Q: What does r2SCAN+rVV10 give for SiCl<sub>4</sub> on an amorphous InGaZnO<sub>4</sub> film surface with [OH] = 6.9 nm⁻² (coverage 0.86 per nm², reacted: split into SiCl3 (on O) and Cl (on Ga), 1 Si-Cl bond opened) (remark: not checked against measurements; one small patch, and a learned potential made the glass; the surface is metastable, as it has a lower form; other products may be lower)?
A: The reactive adsorption energy from the gas (negative if exothermic) is -2.56 eV.

Q: What does HSE06-D3//r2SCAN+rVV10 give for AlMe3 adsorbed on bare rutile TiO2(110) (coverage 0.87 per nm², reacted: split into AlCH3 (on O) and C2H6 (unbound), 2 Al-C bonds opened and 1 C-C bond formed) (remark: not checked against measurements; depends on the slab's thickness; counts from the monomer, though the vapour can be largely dimers; other products may be lower)?
A: The reactive adsorption energy from the gas (negative if exothermic) is -3.42 eV.

Q: What does RPBE-D3//r2SCAN+rVV10 give for Zr(NMe2)4 adsorbed on hydroxylated monoclinic HfO2(-111), with 2.3 terminal OH and 2.3 bridging OH per nm² (coverage 0.76 per nm², reacted: split into ZrC6H18N3 (on Hf and O) and C2H7N (with H from the surface, unbound), 1 Zr-N bond opened) (remark: not checked against measurements; other products may be lower)?
A: The reactive adsorption energy from the gas (negative if exothermic) is -3.46 eV.

Task: estimate the r2SCAN+rVV10 result for GaEt3 adsorbed on bare Si0.5Ge0.5(100), with buckled dimers (p(2×2)) (coverage 0.82 per nm², reacted: split into GaC4H10 (on Ge) and C2H5 (on Si), 1 Ga-C bond opened) (remark: this method missed its lab check; one random arrangement of the alloy; other products may be lower).
Answer: reactive adsorption energy from the gas (negative if exothermic) -2.90 eV

Q: What does r2SCAN+rVV10 give for Hf(OEt)4 adsorbed on Si(100)-(2×1), with one Cl on each dimer atom (coverage 0.42 per nm², reacted: HfC8H20O4Cl2 (with Cl2 from the surface, on Si)) (remark: not checked against measurements; counts from the monomer, though the vapour can be largely dimers; other products may be lower)?
A: The reactive adsorption energy from the gas (negative if exothermic) is -1.43 eV.

Task: estimate the r2SCAN+rVV10 result for SiCl<sub>4</sub> on the clean Ti-terminated TiN(111) surface (coverage 1.08 per nm², reacted: split into SiCl (on Ti) and 3 × Cl (on Ti), 3 Si-Cl bonds opened) (remark: this method missed its lab check; the slab's magnetism is unchecked; the slab's magnetism is probably much exaggerated; other products may be lower).
Answer: reactive adsorption energy from the gas (negative if exothermic) -8.24 eV

Task: estimate the rev-vdW-DF2//r2SCAN+rVV10 result for PH3 adsorbed on bare β-Si3N4(0001) (coverage 0.67 per nm², reacted: split into PH2 (on Si) and H (on N), 1 P-H bond opened) (remark: not checked against measurements; the surface is metastable, as it has a lower form; other products may be lower).
Answer: reactive adsorption energy from the gas (negative if exothermic) -2.02 eV

Q: What does rev-vdW-DF2//r2SCAN+rVV10 give for MeCHO adsorbed on amorphous SiO2 with 4.1 OH per nm² (coverage 0.69 per nm², reacted: its O on 1 Si, 1 of its C on 1 O, inserted into a surface bond, and in the surface 1 Si-O bond opened) (remark: the same calculation in r2SCAN+rVV10 missed its lab check; one small patch, and a learned potential made the glass; the surface is metastable, as it has a lower form; other products may be lower)?
A: The reactive adsorption energy from the gas (negative if exothermic) is -1.45 eV.

Task: estimate the rev-vdW-DF2//r2SCAN+rVV10 result for SiH2Cl2 adsorbed on bare monoclinic ZrO2(-111) (coverage 0.75 per nm², reacted: split into SiH2Cl (on O and Zr) and Cl (on Zr), 1 Si-Cl bond opened) (remark: not checked against measurements; other products may be lower).
Answer: reactive adsorption energy from the gas (negative if exothermic) -2.35 eV

Task: estimate the vdW-DF2 result for SiH3Cl adsorbed on bare Co(0001) (coverage 1.19 per nm², reacted: split into SiH2Cl (on Co) and H (on Co), 1 Si-H bond opened) (remark: the same calculation in r2SCAN+rVV10 missed its lab check).
Answer: reactive adsorption energy from the gas (negative if exothermic) -0.78 eV

Q: What does vdW-DF2 give for SOCl2 adsorbed on bare Cu(111) (coverage 1.14 per nm², reacted: split into SO (on Cu) and 2 × Cl (on Cu), 2 S-Cl bonds opened) (remark: the same calculation in r2SCAN+rVV10 missed its lab check)?
A: The reactive adsorption energy from the gas (negative if exothermic) is -2.98 eV.

Q: What does rev-vdW-DF2//r2SCAN+rVV10 give for GaEt3 adsorbed on bare α-Al2O3(0001) (coverage 0.73 per nm², reacted: split into GaC4H10 (on Al and O) and C2H5 (on Al), 1 Ga-C bond opened) (remark: not checked against measurements; other products may be lower)?
A: The reactive adsorption energy from the gas (negative if exothermic) is -2.43 eV.

Q: What does vdW-DF2 give for SiH3(NMe2) adsorbed on Mo(110), with half a layer of O in threefold hollows (2×1) (coverage 0.89 per nm², reacted: split into SiC2H8N (on Mo and O) and H (on Mo), 1 Si-H bond opened) (remark: not checked against measurements; other products may be lower)?
A: The reactive adsorption energy from the gas (negative if exothermic) is -1.37 eV.

Q: What does r2SCAN+rVV10 give for HCl on the bare (110) surface of rutile GeO<sub>2</sub> (coverage 0.93 per nm², reacted: split into Cl (on Ge) and H (on O), 1 Cl-H bond opened) (remark: not checked against measurements; depends on the slab's thickness)?
A: The reactive adsorption energy from the gas (negative if exothermic) is -1.85 eV.

Task: estimate the vdW-DF2 result for Ti(NMe2)4 adsorbed on Ru(0001), with a full layer of H in fcc hollows (coverage 0.99 per nm², reacted: TiC8H25N4 (with H from the surface, unbound)) (remark: not checked against measurements; other products may be lower).
Answer: reactive adsorption energy from the gas (negative if exothermic) -1.09 eV

Task: estimate the RPBE-D3//r2SCAN+rVV10 result for HCl adsorbate on a bare germanium (100) substrate, p(2×2) buckled-dimer surface (coverage 0.78 per nm², reacted: split into Cl (on Ge) and H (on Ge), 1 Cl-H bond opened) (remark: the same calculation in r2SCAN+rVV10 missed its lab check; other products may be lower).
Answer: reactive adsorption energy from the gas (negative if exothermic) -1.52 eV

Task: estimate the rev-vdW-DF2//r2SCAN+rVV10 result for SiH2Cl2 adsorbed on bare rutile SnO2(110) (coverage 0.78 per nm², reacted: split into SiHCl2 (on O) and H (on O), 1 Si-H bond opened) (remark: not checked against measurements; electrons probably enter the slab's conduction band, so it's sensitive to the cell and method; depends on the slab's thickness; other products may be lower).
Answer: reactive adsorption energy from the gas (negative if exothermic) -3.73 eV

Task: estimate the optB88-vdW result for GaCl<sub>3</sub> adsorbate on a clean TiSi<sub>2</sub>(001) substrate (C54 phase) (coverage 0.64 per nm², reacted: split into Ga (on Si) and 3 × Cl (on Ti), 3 Ga-Cl bonds opened) (remark: not checked against measurements; the thin slab distorts; counts from the monomer, though the vapour can be largely dimers; the surface is metastable, as it has a lower form; other products may be lower).
Answer: reactive adsorption energy from the gas (negative if exothermic) -4.59 eV

Task: estimate the r2SCAN+rVV10 result for Si(CH3)3Cl/AlN(10-10) (clean surface) (coverage 1.08 per nm², reacted: split into SiC3H9 (on Al and N) and Cl (on Al), 1 Si-Cl bond opened) (remark: not checked against measurements; other products may be lower).
Answer: reactive adsorption energy from the gas (negative if exothermic) -2.93 eV

Task: estimate the HSE06-D3//r2SCAN+rVV10 result for CO on wurtzite-type ZnO(10-10) bearing 3.0 singly coordinated OH, 3.0 bridging OH and 3.0 molecular H<sub>2</sub>O per nm² (coverage 0.75 per nm², reacted: CHO2 (with OH from the surface, on Zn)) (remark: not checked against measurements; other products may be lower).
Answer: reactive adsorption energy from the gas (negative if exothermic) -0.34 eV

Q: What does rev-vdW-DF2 give for W(CO)6 adsorbed on bare CoSi2(111), ending in a Si-Co-Si trilayer (coverage 0.91 per nm², reacted: split into WC5O5 (on Co and Si) and CO (on Co), 1 W-C bond opened) (remark: not checked against measurements; other products may be lower)?
A: The reactive adsorption energy from the gas (negative if exothermic) is -1.85 eV.

Task: estimate the rev-vdW-DF2 result for H<sub>2</sub>O<sub>2</sub> on O-precovered Ir(111) (quarter monolayer, fcc hollows, 2×2 periodicity) (coverage 0.98 per nm², reacted: split into 2 × OH (on Ir), 1 O-O bond opened) (remark: not checked against measurements; other products may be lower).
Answer: reactive adsorption energy from the gas (negative if exothermic) -3.10 eV

Q: What does ωB97M-V//r2SCAN+rVV10 give for acetic acid adsorbed on fluorinated bixbyite Y2O3(111), with 3.1 bridging F per nm² (coverage 0.52 per nm², reacted: split into C2H3O2 (on Y) and H (on O), 1 O-H bond opened) (remark: not checked against measurements; other products may be lower)?
A: The reactive adsorption energy from the gas (negative if exothermic) is -2.79 eV.

Q: What does r2SCAN+rVV10 give for O2 adsorbed on bare cubic TaN(100), distorted (coverage 0.65 per nm², reacted: split into 2 × O (on Ta), 1 O-O bond opened) (remark: this method missed its lab check; the thin slab distorts; the surface is metastable, as it has a lower form; other products may be lower)?
A: The reactive adsorption energy from the gas (negative if exothermic) is -8.73 eV.